Simulation summary

[DFT-r2SCAN] low-density amorphous InGaZnO4 (4.75 g/cm³), In atom (bonded to 5 O at 2.01 to 2.35 Å), quenched structure 2, no defects (remark: such values missed their lab check, which had only other elements; a learned potential made the glass): C_Q(¹¹⁵In) = -190 MHz, EFG tensor asymmetry = 0.33